DFT results

compound, space group, theory, shortest Au–O bond length [Å], shortest La–O bond length [Å]
Au2La4O9, #60, DFT (r2SCAN), 1.98, 2.40